When Fe2Co2PtNi (P-3m1) is calculated with LDA, the theoretical E_gap is 0.0 eV. We ran HISS on Ti2V2Mn (Fmmm) and found that its theoretical E_gap is 0.0 eV. In the lab, bulk LiSn (phase not stated) shows a band gap of 0 eV (metallic, no gap). When the (001) surface of beta-LiSn (I41/amd) (17.1 Å film) is calculated with PBEsol, the theoretical E_gap is 0.0 eV. We ran HSE06 on the (11-20) BaRhZn2 surface (R3m) (4.4 Å thick film) and found that its theoretical E_gap is 0.0 eV.